Calculated properties

pristine monoclinic ZrO2(-111), surface Zr atom (bonded to 5 O, and to C of the adsorbate; 1.0 Å below the adsorbate-free surface's top heavy atom) beside reacted CF2 (split into CF (on O and Zr) and F (on Zr)), adsorbed at an areal density of 0.75/nm²
functional: r2SCAN on r2SCAN+rVV10 geometries
remark: other products may be lower
ground-state Bader charge of Zr: 2.58 e
net Bader charge of the core-ionized zirconium atom, core-hole charge included: 2.58 e